polar orthorhombic (Pca21) ZrO2 with Pb on 9.38% of the cation sites and compensating vacancies on 4.69% of the O sites, stress-free, one quasi-random Zr29Pb3O61 cell
functional: DFT (LDA)
remark: not checked against measurements
mean optical permittivity: 5.69

otherwise adsorbate-free InP(001) in the 2×4 mixed-dimer structure, reaction C2H5* + H* → C2H6(g) (recombinative desorption) at the two atoms of one dimer (In-C2H5 and P-H), in-plane supercell area 2.77 nm²
functional: ωB97M-V//r2SCAN+rVV10
remark: r2SCAN+rVV10 missed its lab check on barriers; a higher saddle may lie on the way; the surface rearranged as it relaxed
activation barrier: 1.77 eV
reverse barrier (from the adsorbed products): 2.04 eV

Σ73 (11 -3 4)[11-2] symmetric tilt grain boundary in bcc W
functional: PBEsol + Landauer transport
remark: the same calculation in r2SCAN missed its lab check
specific resistance: 1.45 fΩ m²
mean electron reflection probability: 57.6 %
Landauer conductance per area: 0.3987 ×10¹⁵ S/m²

diffusion of the N vacancy along the (0001) twin boundary in WC-type TaN
functional: RPBE
remark: not checked against measurements
segregation energy from the same defect in bulk TaN (negative if bound): -1.76 eV

low quartz (SiO₂), complex of P at the Si position and P at the Si position, charge +1, spin 1/2, about C1 symmetry, nucleus: O with 2 P at 1.50 to 1.93 Å, 1.93 Å from the atom with the most spin
functional: DD-PBE0 on HSE06 geometries
remark: this charge is never the stable one
isotropic ¹⁷O hyperfine coupling a: -216 MHz
axial ¹⁷O hyperfine coupling b (A∥ = a + 2b): -24.6 MHz
quadrupole coupling eQVzz/h of ¹⁷O: -6.80 MHz
net spin on the atom (in its Voronoi cell): 0.167 electrons

H-terminated Si(111) (one H per surface Si) after addition of 0.9 HCl per nm², recoil ejection of Cl from the surface, 1.15 nm² slab at 0 K, Cl launched along the outward normal from 0.15 Å below the top atom, 1 bond to substrate Si
functional: DFT-r2SCAN
remark: on a coarse k-mesh that may miss the band edges
theoretical band gap of the slab (before the kick): 1.52 eV

Cl-precovered Rh(111) (7.0 Cl per nm²) with adsorbed SiH₄, slab cell with a surface area of 1.01 nm²
functional: r2SCAN+rVV10//rev-vdW-DF2
remark: the same calculation in rev-vdW-DF2 missed its lab check on clean surfaces; an adsorbed state may be short-lived; it may split as it lands; the slab's lower magnetic state isn't used
adsorption energy (negative if bound): -1.36 eV

gas-phase reaction ZnCl(OH) → Zn(OH) + Cl
functional: CCSD(T)//PBE0-D3(BJ)
bond dissociation enthalpy at 298 K: 439.7 kJ/mol